RPA@r2SCAN run on InCsS2 (space group R-3m, rhombohedral) finished: E_form = -1.16 eV/atom
DFT-r2SCAN run on Rb2TeO2F4 (space group I4/m, tetragonal) finished: E_form = -2.24 eV/atom
DFT-r2SCAN run on BaCsP (space group P4/nmm, tetragonal) finished: E_form = -0.85 eV/atom
MS2 run on Ti6PdAu (space group Pm-3) finished: E_form = -0.36 eV/atom